Simulation summary

* Ca6HfS8 in No. 225: r2SCAN energy of formation -2.34 eV per atom
* HfZr14Ta in Amm2: r2SCAN energy of formation 0.08 eV per atom
* NaLiTl2F8 in No. 10: r2SCAN energy of formation -2.37 eV per atom
* CuSO4·3H2O in No. 9: r2SCAN energy of formation -1.14 eV per atom [experiment: formation enthalpy = -1681 kJ/mol for CuSO4(H2O)3 (298 K)]
* Ba2Au2SbAs in No. 187: r2SCAN+rVV10 energy of formation -1.06 eV per atom
* La6Au2N in No. 14: r2SCAN energy of formation -0.76 eV per atom
* Cr2ZnN in No. 160: r2SCAN energy of formation -0.35 eV per atom
* Sr8In2Al in No. 71: r2SCAN energy of formation -0.22 eV per atom
* CuMn2(PO4)3 in No. 2: r2SCAN+U energy of formation -2.10 eV per atom
* Np2BrF6 in C2/m: r2SCAN energy of formation -3.73 eV per atom
* IrPt in No. 129: r2SCAN energy of formation 0.01 eV per atom
* Ba3InAs3 in Cmce: r2SCAN+rVV10 energy of formation -1.21 eV per atom